First-principles data

1. ordered Ta₀.₇₅Nb₀.₂₅C in P6̄m2, No. 187, Cl replacing C (Cl(C)) (next to 5 Ta), 1-in-16 replacement: rSCAN electronic density of states near the Fermi level (within about 0.4 eV) 0.366 states/eV per atom
2. Ga₃Al₂AsSb₄ in Cm, No. 8, neutral Sb-on-Ga antisite (Sb(Ga)) (site 3 of 3), 30-site supercell: r²SCAN electronic density of states near the Fermi level (within about 0.4 eV) 0.151 states/eV per atom
3. TaSiC₂ in P6₃mc, No. 186, Sb replacing Ta (Sb(Ta)), 25% Sb substitution: r²SCAN electronic density of states near the Fermi level (within about 0.4 eV) 0.232 states/eV per atom
4. ordered Hf₀.₃₇₅Ti₀.₆₂₅Si in Pm, No. 6, Al replacing Si (Al(Si)) (site 8 of 8), 12.5% Al substitution: TPSS electronic density of states near the Fermi level (within about 0.4 eV) 0.388 states/eV per atom
5. Pt2Al3 in P-3m1, Ni substituting for Pt, 1 in 12: GGA-PBE electronic density of states near the Fermi level (within about 0.4 eV) 0.200 states/eV per atom
6. MnFeAs in P6̄2m, No. 189: PBE+rVV10L electronic density of states near the Fermi level (within about 0.4 eV) 0.530 states/eV per atom, degree of spin polarisation around EF -32.72 %, highest spin magnetic moment among all atomic sites 3.053 μ_B [experiment: MnFeAs (tetragonal, P4/nmm): ordered moment 3.6 μB (for Mn, 290 K)]
7. TaWSi₄ in Cmmm, No. 65, neutral Si-on-W antisite (Si(W)), 36-site supercell: GGA-PBE electronic density of states near the Fermi level (within about 0.4 eV) 0.248 states/eV per atom
8. FeB-type HfSi: r2SCAN+SOC electronic density of states near the Fermi level (within about 0.4 eV) 0.244 states/eV per atom